DFT results

Q: What does r²SCAN give for SrPd3Ge2 (space group Imma)?
A: The energy of formation is -0.69 eV/atom.

Q: What does derived from G₀W₀@HSE06 give for orthorhombic NH4(HF)2F (space group Imm2, orthorhombic)?
A: The widening of HSE06's gap by G0W0 is 3.46 eV.